DFT results

formula  space group  case  theory  remark  result
MgO  -  B_{Mg}-N_{O} complex, charge +1, spin 1/2, about Cs symmetry, nucleus: Mg with 5 O at 2.04 to 2.13 Å and 1 N at 2.25 Å, 2.25 Å from the atom with the most spin, mean of 2 alike  PBEsol on HSE06 geometries  this charge is never the stable one; the isotropic part lacks core polarization  isotropic ²⁵Mg hyperfine coupling a 1.89 MHz; axial ²⁵Mg hyperfine coupling b (A∥ = a + 2b) -0.46 MHz
substitutional zinc (Zn_Hf) near the interface in an amorphous HfO2-on-InGaZn4O7 stack, both layers amorphous  -  1.7 Å into the amorphous HfO2 from interface 1, at a site bonded to 7 O, Fermi level at the VBM of amorphous InGaZn4O7, against hcp Zn and hcp Hf  hybrid DFT (HSE06)  one site in one model; a hybrid's energy for a metal is a doubtful reference; not checked against measurements  formation energy (charge -2) 11.83 eV
surface reaction (CH3)2NNH2* → CH3N(CH2)NH2* + H* over Ru(0001) at a chd coverage of 1.9 per nm²  -  1.59 nm² cell, chd: 1,3-cyclohexadiene  optB88-vdW//rev-vdW-DF2  the same calculation in rev-vdW-DF2 missed its lab check on clean surfaces' barriers; any barrier to entering the layer is left out  energy of the transition state relative to the gas-phase reactant -0.75 eV
rearranged form of amorphous Si3N4 with NH2 and NH  -  one impact of a neutral 25 eV Ne atom, incident along the normal, on a line that passes 1.12 Å from N 4.2 Å below the top and 0.41 Å from Si 5.2 Å below the top, slab at 0 K, depths below the host's highest atom, negative above it  r²SCAN molecular dynamics  one trajectory, not a mean; a learned potential made the glass  depth of the projectile (at 0.8 fs) -0.85 Å; depth of the projectile (at 5 fs) -0.20 Å; depth of the projectile (at 9.3 fs) 0.45 Å; depth of the projectile (at 13.5 fs) 1.10 Å; depth of the projectile (at 17.7 fs) 1.75 Å; depth of the projectile (at 21.9 fs) 2.40 Å
N diffusion along the Σ5 (001) twist grain boundary in fcc Ir  -  -  DFT (PBEsol)  the same calculation in r2SCAN missed its lab check  activation energy including any defect formation (along [310]) 1.76 eV; activation energy including any defect formation (along [-130]) 1.76 eV; activation energy in the easiest direction minus the bulk's -0.35 eV; activation energy in the easiest direction minus the bulk's, plus the segregation energy -2.04 eV
conversion of adsorbed NH3 and adsorbed oxygen into adsorbed NH2 and adsorbed OH on Si/Ti-terminated Ti5Si3(0001)  -  -  harmonic transition-state theory on r²SCAN+rVV10//rev-vdW-DF2  the same calculation in rev-vdW-DF2 missed its lab check on barriers; run without spin, with rev-vdW-DF2's change with spin added; the program warned about an electronic state; an adsorbed atom has sunk below the surface  log10 of the forward rate constant in s⁻¹ (200 °C, per site at unit coverages) -7.5; log10 of the forward rate constant in s⁻¹ (300 °C, per site at unit coverages) -4.0; log10 of the forward rate constant in s⁻¹ (400 °C, per site at unit coverages) -1.5
monoclinic HfO2  P21/c  Ti on Hf's site next to interstitial F, charge -2, spin 1/2, about C1 symmetry, nucleus: Hf with 7 O at 2.02 to 2.27 Å, 3.34 Å from the atom with the most spin  r²SCAN on HSE06 geometries  hardly checked against measurements for such a metal; the isotropic part lacks core polarization  isotropic ¹⁷⁷Hf hyperfine coupling a 3.50 MHz; axial ¹⁷⁷Hf hyperfine coupling b (A∥ = a + 2b) -0.15 MHz
*CH3NCH + *O → *CH3NC + *OH on Ni(111)  -  -  harmonic transition-state theory on RPBE//rev-vdW-DF2  -  log10 of the forward rate constant in s⁻¹ (200 °C, per site at unit coverages) 1.8; log10 of the forward rate constant in s⁻¹ (300 °C, per site at unit coverages) 4.0; log10 of the forward rate constant in s⁻¹ (400 °C, per site at unit coverages) 5.5; log10 of the backward rate constant in s⁻¹ (300 °C, per site at unit coverages) -0.2
amorphous InZnO_x (In/Zn = 1/3)  -  Zn atom (bonded to 4 O at 1.96 to 2.01 Å), defect-free, quenched sample 7  HSE06 on r²SCAN geometries  such values missed their lab check; a learned potential made the glass; the sign means little, as η is near 1  quadrupole coupling C_Q of ⁶⁷Zn -18.0 MHz
α-quartz SiO2  P3221, #154  V_{Si}-H_{i} complex, net spin 0 μB at charge -1 and 1 μB at charge -2  DFT (r2SCAN)  a lower electronic state was found; one charge is never the lowest (negative U); from an extrapolated curve; such values missed their lab check  relaxation energy (charge -2, from the geometry of charge -1) 4.41 eV
Co diffusion along the Σ3 (111)[1-10] symmetric tilt grain boundary in fcc Cu  -  -  DFT (r2SCAN)  this method missed its lab check  energy of the substitutional Co above the most stable state of Co there 0.00 eV; energy of the pair of substitutional Co and a vacancy on Cu sites above the most stable state of Co there 1.16 eV
2×1-reconstructed Si(100) slab with both atoms of every dimer singly Cl-terminated  -  surface Si atom (bonded to Cl and 2 Si, and to C of the adsorbate; 1.9 Å below the adsorbate-free surface's top heavy atom; one of 2 alike) beside reacted CH2 (inserted into a surface Si-Si bond), coverage 0.85 per nm²  r²SCAN+rVV10  other products may be lower  bond length Si-Cl 2.05 Å; bond length Si-Si 2.34 Å; bond length Si-C (to the adsorbate) 1.86 Å